Calculations on [Fe(C7H5O2)(H2O)5]2+ (solvent: water) (octahedral, sextet, ligand bound by 1 carboxyl O; ligand, in any protonation state: benzoate) with ωB97M-V/SMD//B3LYP-D4 with no outer waters yield a Fe-O(carboxyl) bond order (Wiberg) of 0.47, a minimum iron–water Wiberg bond index of 0.21 and a maximum iron–water bond order (Wiberg) of 0.27.